Computed values

formula	case	functional	remark	Hf 4f7/2 core-level binding energy (CLBE, from the surface's pre-adsorption vacuum level, aligned to one measured peak) [eV]
HfO2(-111) (monoclinic, clean surface)	surface Hf atom (bonded to 6 O, and to F of the adsorbate; 1.2 Å below the adsorbate-free surface's top heavy atom) beside intact adsorbed SF6, θ = 0.76 nm⁻²	r²SCAN ΔSCF on r²SCAN+rVV10 geometries	its lab check passed, but had no case like this; its calibration, in a metal, may not carry over; less sure for a transition metal in a compound	21.85
a-SiO2 with OH coverage of 4.1 nm⁻²	Hf atom (in HfI2; bonded to 2 I, and to 2 O of the surface) of the adsorbed product of the step O-H* + O-HfI3* → (O)2HfI2* + HI (earlier: HfI4 binds at O-H and loses I as HI), θ = 0.69 nm⁻²	PBEsol ΔSCF on r²SCAN+rVV10 geometries	its lab check passed, but had no case like this; one small patch, and a learned potential made the glass; the surface is metastable, as it has a lower form; its calibration, in a metal, may not carry over; the product may have lower forms; less sure for a transition metal in a compound	22.53